{"compound": "amorphous InGaZnO₄", "system": "H atom (neighbours In at 1.73 Å (which has 4 O); nearest O at 2.42 and 2.49 Å) at interstitial H (charge -1; as H on metal; nearest metals In at 1.7 Å, Ga at 2.4 Å, In at 2.6 Å, In at 3.1 Å and In at 3.2 Å)", "method": "r2SCAN", "remark": "such values missed their lab check, which had only other elements; a learned potential made the glass; usually not the lowest form at this charge", "electric quadrupole coupling constant C_Q of the ²H nucleus [MHz]": 0.064, "asymmetry parameter of the nuclear quadrupole interaction": 0.10}